Calculated properties

[PBEsol+SOC] CrRhPd₆ (P4/mmm, No. 123) (remark: doubtful): near-Fermi-level density of states (DOS, window half-width ≈ 0.4 eV) = 1.456 states/eV per atom, maximum local spin moment = 2.842 Bohr magnetons, largest single-atom μ_orb (magnitude) = 0.051 Bohr magnetons
[DFT (PBEsol)] Ni4V2Ge5 (Ibam), on the lattice of Ti4V2Ge5: near-Fermi-level density of states (DOS, window half-width ≈ 0.4 eV) = 0.760 states/eV per atom
[rMS-RPBEl] Ta3TiMn8W4 (Pm-3m): near-Fermi-level density of states (DOS, window half-width ≈ 0.4 eV) = 0.571 states/eV per atom
[HSE12s] Pb₃Ag₂Zn₂P₄ (P3̄m1, No. 164): near-Fermi-level density of states (DOS, window half-width ≈ 0.4 eV) = 0.113 states/eV per atom
[hybrid DFT (HSE06)] Hf8FeCoZn2 (I4/mmm): near-Fermi-level density of states (DOS, window half-width ≈ 0.4 eV) = 0.538 states/eV per atom, spin polarisation in the vicinity of the Fermi level = -10.40 %, maximum local spin moment = 1.825 Bohr magnetons
[hybrid DFT (HSE06)] Ti₂ZrMoS₈ (P2/m, No. 10): near-Fermi-level density of states (DOS, window half-width ≈ 0.4 eV) = 0.107 states/eV per atom, spin polarisation in the vicinity of the Fermi level = 78.78 %, maximum local spin moment = 1.499 Bohr magnetons
[r2SCAN+rVV10] CoRu₅Sn₆ (C2/m, No. 12): near-Fermi-level density of states (DOS, window half-width ≈ 0.4 eV) = 0.636 states/eV per atom, spin polarisation in the vicinity of the Fermi level = -32.92 %, maximum local spin moment = 1.903 Bohr magnetons
[DFT (r2SCAN)] Co3RuNi4Si4 (P-1): near-Fermi-level density of states (DOS, window half-width ≈ 0.4 eV) = 0.762 states/eV per atom
[DFT (PBEsol)] Co₉ZnGa₂ (P4/mmm, No. 123), at 4 GPa: near-Fermi-level density of states (DOS, window half-width ≈ 0.4 eV) = 1.441 states/eV per atom, spin polarisation in the vicinity of the Fermi level = -70.64 %, maximum local spin moment = 1.532 Bohr magnetons
[DFT (LDA)] TaNbN₂ (P3̄m1, No. 164): near-Fermi-level density of states (DOS, window half-width ≈ 0.4 eV) = 0.279 states/eV per atom
[hybrid DFT (HSE06)] Co7LiCu4 (Pmm2): near-Fermi-level density of states (DOS, window half-width ≈ 0.4 eV) = 0.304 states/eV per atom, spin polarisation in the vicinity of the Fermi level = -22.67 %, maximum local spin moment = 2.079 Bohr magnetons
[MGGAC] TaNb₃Co₄P₄ (Pm, No. 6): near-Fermi-level density of states (DOS, window half-width ≈ 0.4 eV) = 0.674 states/eV per atom
[DFT (r2SCAN)] Rh₃Ni₃Ag₂Al₈ (P4/mmm, No. 123): near-Fermi-level density of states (DOS, window half-width ≈ 0.4 eV) = 0.390 states/eV per atom
[DFT (LDA)] Ba₈Cd₃Cu₃Zn₂ (P1, No. 1): near-Fermi-level density of states (DOS, window half-width ≈ 0.4 eV) = 0.793 states/eV per atom
[N12] Sb₃InTe₆ (R3̄m, No. 166), R-3m order with 17% unlike pairs: near-Fermi-level density of states (DOS, window half-width ≈ 0.4 eV) = 0.195 states/eV per atom
[r2SCAN+SOC] Lu2Ir5B4 (Fmmm): near-Fermi-level density of states (DOS, window half-width ≈ 0.4 eV) = 0.248 states/eV per atom
[DFT (PBEsol)] Nb₃WPt₄Si₄ (Pm, No. 6): near-Fermi-level density of states (DOS, window half-width ≈ 0.4 eV) = 0.571 states/eV per atom
[optPBE-vdW] Ta₂NbS₄ (Pm, No. 6): near-Fermi-level density of states (DOS, window half-width ≈ 0.4 eV) = 0.428 states/eV per atom
[DFT (LDA)] TiFe6Ge4Si2 (P6/mmm) (remark: doubtful: the cells may be in different spin or electronic states, so their differences needn't come from the stated change): near-Fermi-level density of states (DOS, window half-width ≈ 0.4 eV) = 1.331 states/eV per atom, maximum local spin moment = 0.993 Bohr magnetons
[DFT (r2SCAN)] TaNiPt (C2/m, No. 12), +3% biaxial strain in the (001) plane, other dimensions held: near-Fermi-level density of states (DOS, window half-width ≈ 0.4 eV) = 0.432 states/eV per atom, ΔE vs. the undeformed cell = 44.18 meV/atom, ⟨σ∥⟩ (tension positive) = 14.73 GPa
[DFT (r2SCAN)] CuGeSiP₃ (Cm, No. 8), -1.5% biaxial strain in the (100) plane: near-Fermi-level density of states (DOS, window half-width ≈ 0.4 eV) = 0.159 states/eV per atom, ΔE vs. the undeformed cell = 5.528 meV/atom, ⟨σ∥⟩ (tension positive) = -3.095 GPa
[DFT (LDA)] Sn2Sb2O7 (C2/m): near-Fermi-level density of states (DOS, window half-width ≈ 0.4 eV) = 0.245 states/eV per atom
[DFT (PBEsol)] Sc₂Al₃SiGe (P1̄, No. 2), +4.5% biaxial strain in the (001) plane, other dimensions held: near-Fermi-level density of states (DOS, window half-width ≈ 0.4 eV) = 0.338 states/eV per atom, ΔE vs. the undeformed cell = 44.74 meV/atom, ⟨σ∥⟩ (tension positive) = 8.246 GPa
[HSE06+D3(BJ)] VMo₃S₇Se (Cm, No. 8): near-Fermi-level density of states (DOS, window half-width ≈ 0.4 eV) = 0.191 states/eV per atom
[DFT (PBEsol)] RuWMoO₈ (Cm, No. 8), +1.5% biaxial strain in the (100) plane, other dimensions held: near-Fermi-level density of states (DOS, window half-width ≈ 0.4 eV) = 0.245 states/eV per atom, ⟨σ∥⟩ (tension positive) = 7.443 GPa
[DFT (PBEsol)] Hf₄Fe₃Pt (Pmmm, No. 47), spins ferromagnetic: near-Fermi-level density of states (DOS, window half-width ≈ 0.4 eV) = 0.699 states/eV per atom, spin polarisation in the vicinity of the Fermi level = 28.96 %, maximum local spin moment = 0.853 Bohr magnetons
[BLYP] TiNiSi-type TiPtGe (remark: doubtful: the average over energy may be far from the value at the Fermi level itself, and can even change the other way): near-Fermi-level density of states (DOS, window half-width ≈ 0.4 eV) = 0.485 states/eV per atom
[DFT (r2SCAN)] Ni₁₂AlAgCu₂ (P1̄, No. 2), +1.5% biaxial strain in the (010) plane: near-Fermi-level density of states (DOS, window half-width ≈ 0.4 eV) = 0.959 states/eV per atom, spin polarisation in the vicinity of the Fermi level = -62.89 %, maximum local spin moment = 0.699 Bohr magnetons, ΔE vs. the undeformed cell = 3.838 meV/atom, ⟨σ∥⟩ (tension positive) = 3.574 GPa
[HISS] LaCu4Sn2 (I4/mcm), on the lattice of SrCu4Sn2: near-Fermi-level density of states (DOS, window half-width ≈ 0.4 eV) = 0.215 states/eV per atom
[DFT (LDA)] TaPt₄S₇Se₃ (P3m1, No. 156), +2.25% shear strain between [1-100] and [0001]: near-Fermi-level density of states (DOS, window half-width ≈ 0.4 eV) = 0.220 states/eV per atom
[r2SCAN+SOC] Nb3WFe2 (P4/mmm), spins ferromagnetic: near-Fermi-level density of states (DOS, window half-width ≈ 0.4 eV) = 0.785 states/eV per atom, maximum local spin moment = 2.135 Bohr magnetons, largest single-atom μ_orb (magnitude) = 0.057 Bohr magnetons
[WC] Ag₂Cu₂O₃ (I4₁/amd, No. 141), at 6 GPa (remark: doubtful): near-Fermi-level density of states (DOS, window half-width ≈ 0.4 eV) = 0.433 states/eV per atom, maximum local spin moment = 0.086 Bohr magnetons